Simulation summary

Zn₂CdHgTe₂Se₂ (space group C2, no. 5)
functional: DFT-PBEsol
energy of formation: -0.4 eV/atom

Sr₂MnPt₃Si₄ (space group P4̄m2, no. 115)
functional: hybrid DFT (HSE06)
remark: doubtful
energy of formation: -0.8 eV/atom

Pt2Ni3Si2 (space group C2/m)
functional: AM05
remark: doubtful: it includes the strain energy of another functional's geometry
energy of formation: -0.6 eV/atom

Mn₄Rh₃AuSb₄ (space group P4̄3m, no. 215)
functional: DFT (LDA)
remark: doubtful: it includes the strain energy of another functional's geometry
energy of formation: 0.0 eV/atom

Ti₃Ru (space group Cmcm, no. 63)
functional: SevenNet-0 (machine-learned potential)
energy of formation: -0.4 eV/atom

SrYAuSe3 (space group P21/m)
functional: DFT (LDA)
remark: doubtful: it includes the strain energy of another functional's geometry
energy of formation: -1.5 eV/atom

Sc₂Ag₃Ga₂ (space group Cmmm, no. 65)
functional: MACE-MPA-0 (machine-learned potential)
energy of formation: -0.3 eV/atom

Na5RuO4 (space group C2/m)
functional: SevenNet-0 (machine-learned potential)
energy of formation: -1.2 eV/atom

Mg2Cd2SeTe3 (space group Amm2)
functional: PBEsol+D3(BJ)
remark: doubtful: it includes the strain energy of another functional's geometry
energy of formation: -0.6 eV/atom

RbICl (space group Cmcm, no. 63)
functional: r2SCAN+rVV10
energy of formation: -1.5 eV/atom

HgGaTeI (space group P3m1, no. 156), ultrathin sheet, 1L
functional: rVV10
energy of formation: -0.3 eV/atom

MoRuNi (space group P21/m)
functional: hybrid DFT (HSE06)
remark: doubtful: it includes the strain energy of another functional's geometry
energy of formation: 0.0 eV/atom